Formula	Space group	Case	Functional	Result
monoclinic Au3CuIn intermetallic	P21/c, No. 14	(001) surface plane, 4.2 Å slab	PBEsol	vacuum work function 4.76 eV
ScNi6Ge4	P-6m2	Ga substituting for Ge (9-fold site), 1 in 12	PBEsol	D(E) averaged from about 0.4 eV below to about 0.4 eV above EF 0.505 states/eV per atom